| Formula | Symmetry | Functional | Result |
|---|---|---|---|
| GaIBr | P1 | r2SCAN+rVV10 | effective hole mass along a direction 25° from the a axis 0.61 m_0; hole mass along an axis tilted 18° from [10−1] 2.1 m_0; hole effective mass at 24° from the normal to the ac plane 3.0 m_0 |
| hexahydroborite (Ca[B(OH)<sub>4</sub>]<sub>2</sub>·2H<sub>2</sub>O) | - | r2SCAN+rVV10 | hole effective mass at 3° from the c axis 2.2 m_0; effective mass of holes in the b direction 6.2 m_0; hole effective mass at 3° from the a* axis 19 m_0 |
| Rb<sub>2</sub>Hg<sub>2</sub>Te<sub>2</sub>Se | C2/m | r2SCAN+rVV10 | effective mass of holes in the b direction 0.30 m_0; effective hole mass along a direction 7° from the a axis 2.7 m_0; hole effective mass at 7° from the normal to the ab plane 5.7 m_0 |
| Cu<sub>2</sub>Br<sub>13</sub> | P-1 | r2SCAN+rVV10 | hole mass along an axis tilted 2° from [101] 1.7 m_0; hole mass along an axis tilted 5° from [10−1] 19 m_0 |
| Eu3P3N7 | P2/c | r²SCAN | hole mass along the a-axis 13 m_0 |
| Cd5PoS4 | I-4m2 | r2SCAN+rVV10 | hole effective mass m<sub>h</sub>* in the (001) plane 0.31 m_0 |
| MnGeO<sub>4</sub> | Cmmm | r2SCAN+U | effective mass of holes in the b direction 1.2 m_0; m<sub>h</sub>* (∥ c) 1.7 m_0; hole mass along the a-axis 2.0 m_0 |
| AcBeThN3 | P21/m | r²SCAN | effective mass of holes along c* 0.65 m_0; effective mass of holes in the b direction 0.66 m_0; hole mass along the a-axis 1.7 m_0 |
| La<sub>5</sub>Y<sub>11</sub>O<sub>24</sub> | P1 | r²SCAN | hole effective mass at 18° from the c axis 3.4 m_0; effective hole mass along a direction 15° from the a axis 5.8 m_0; hole effective mass at 15° from the normal to the ac plane 11 m_0 |
| CH<sub>6</sub>CaN<sub>2</sub>O<sub>10</sub>Re<sub>2</sub> | P-1 | r2SCAN+rVV10 | hole mass along an axis tilted 15° from [1−10] 32 m_0 |
| Cs<sub>2</sub>LiPO<sub>4</sub> | Cmc2<sub>1</sub> | r²SCAN | hole mass along the a-axis 2.7 m_0; m<sub>h</sub>* (∥ c) 16 m_0 |
| (PH<sub>4</sub>)(HI<sub>2</sub>) | Cm | r2SCAN+rVV10 | hole mass along an axis tilted 21° from [101] 0.77 m_0; effective mass of holes in the b direction 5.2 m_0; hole mass along an axis tilted 26° from [10−1] 20 m_0 |
| FrCmO<sub>2</sub> | P6<sub>3</sub>/mmc | r²SCAN | hole effective mass m<sub>h</sub>* in the (001) plane 6.2 m_0 |
| KLiCu2Se2 | P-3m1 | r²SCAN | hole effective mass m<sub>h</sub>* in the (001) plane 0.36 m_0; m<sub>h</sub>* (∥ c) 7.8 m_0 |
| RbPoS<sub>3</sub> | P-1 | r2SCAN+rVV10 | hole effective mass at 8° from the normal to the ac plane 2.6 m_0; hole effective mass at 19° from the normal to the ab plane 8.5 m_0; effective hole mass along a direction 5° from the a axis 15 m_0 |
| RbLiReBr6 | P-31c | r2SCAN+rVV10 | hole effective mass m<sub>h</sub>* in the (001) plane 5.1 m_0; m<sub>h</sub>* (∥ c) 6.5 m_0 |
| ZnIn2Se2S2 | C2 | r2SCAN+rVV10 | effective hole mass along a direction 2° from the a axis 0.23 m_0; effective mass of holes in the b direction 1.0 m_0; hole effective mass at 2° from the normal to the ab plane 5.2 m_0 |
| DyFe2PaO8 | I-4m2 | r2SCAN+U | hole effective mass m<sub>h</sub>* in the (001) plane 1.1 m_0; m<sub>h</sub>* (∥ c) 4.9 m_0 |
| BaNbSbO<sub>6</sub> | P-31c | r²SCAN | hole effective mass m<sub>h</sub>* in the (001) plane 2.6 m_0; m<sub>h</sub>* (∥ c) 2.0 m_0 |
| YMgInSe<sub>3</sub> | Cmcm | r2SCAN+rVV10 | hole mass along the a-axis 0.65 m_0; m<sub>h</sub>* (∥ c) 0.86 m_0; effective mass of holes in the b direction 1.4 m_0 |
| Ba<sub>2</sub>ScPuS<sub>6</sub> | P2<sub>1</sub>/c | r2SCAN+rVV10 | hole effective mass at 4° from the a* axis 3.2 m_0; hole effective mass at 4° from the c axis 3.5 m_0; effective mass of holes in the b direction 3.6 m_0 |
| BaV<sub>2</sub>SiO<sub>8</sub> | P-3 | r²SCAN | hole effective mass m<sub>h</sub>* in the (001) plane 3.1 m_0; m<sub>h</sub>* (∥ c) 4.3 m_0 |
| KCrF6 | R-3 | r2SCAN+U | hole effective mass m<sub>h</sub>* in the (001) plane 14 m_0; m<sub>h</sub>* (∥ c) 16 m_0 |
| AmCm<sub>3</sub>V<sub>4</sub>O<sub>16</sub> | C222 | r²SCAN | hole mass along the a-axis 14 m_0; effective mass of holes in the b direction 44 m_0 |
| Ca<sub>2</sub>AlO<sub>3</sub>F | P4/nmm | r²SCAN | hole effective mass m<sub>h</sub>* in the (001) plane 0.84 m_0 |
| Mn<sub>9</sub>Fe<sub>4</sub>O<sub>24</sub> | Cm | r2SCAN+U | effective mass of holes in the b direction 1.6 m_0; m<sub>h</sub>* (∥ c) 2.6 m_0 |
| RbMgScBr6 | P-31c | r2SCAN+rVV10 | hole effective mass m<sub>h</sub>* in the (001) plane 2.6 m_0; m<sub>h</sub>* (∥ c) 22 m_0 |
| LiFeGe<sub>2</sub>O<sub>6</sub> | C2/c | r2SCAN+U | hole effective mass at 22° from the c axis 5.6 m_0; effective mass of holes in the b direction 7.7 m_0; hole mass along an axis tilted 11° from [101] 14 m_0 |
| CsGd<sub>2</sub>CuTeS<sub>3</sub> | Cmcm | r2SCAN+rVV10 | hole mass along the a-axis 1.3 m_0; m<sub>h</sub>* (∥ c) 2.7 m_0; effective mass of holes in the b direction 7.5 m_0 |
| Na<sub>4</sub>HfO<sub>4</sub> | P-1 | r²SCAN | hole mass along an axis tilted 28° from [1−10] 11 m_0; hole mass along an axis tilted 14° from [110] 15 m_0; hole mass along an axis tilted 5° from [01−1] 30 m_0 |
| rhombohedral lanthanum cobalt manganite | - | r2SCAN+U | hole effective mass m<sub>h</sub>* in the (001) plane 0.76 m_0; m<sub>h</sub>* (∥ c) 0.93 m_0 |
| UCs3I2Cl6 | C2/m, No. 12 | r2SCAN+U | effective mass of holes in the b direction 4.4 m_0; m<sub>h</sub>* (∥ c) 5.6 m_0; hole mass along the a-axis 33 m_0 |